Calculated properties

| crystal | symmetry | system | method | remark | E_ads(H) from RPBE [eV] |
|---|---|---|---|---|---|
| trigonal K2NiC2 | P-3m1, #164 | (10-10)-oriented surface | RPBE | relaxed again to a volume 12% larger than its try's | 0.21 |